Formula; Theory; Remark; Enthalpy of reaction at 298 K [eV]
reaction TaCl5(g) + 9 SiH2I2(g) → TaSi2(s) + 9/2 SiI4(g) + 5/2 SiCl2(g) + 9 H2(g); ωB97M-V with measured sublimation enthalpies and rev-vdW-DF2's formation energy of the solid; this method missed its lab check; 1.41